Computed values

Compound & Space group & Functional & Lowest q = 0 optical phonon frequency ν$_{opt}$ (minus sign if imaginary) [cm⁻¹] \\
\hline
TaNbCo6 & Fm-3m & hybrid DFT (HSE06) & 105.9 \\